{"formula": "Fe6GeSi", "sg": "#123", "xc": "r2SCAN meta-GGA", "ρ_calc [g cm⁻³]": 7.80, "energy relative to the most stable decomposition products [meV per atom]": 28, "atomization energy per atom [eV per atom]": 4.68, "D(E_F) [per eV per atom]": 0.61}
{"formula": "Sc2SnS", "sg": "#166", "xc": "DFT (PBE)", "heat of formation [eV per atom]": -1.24}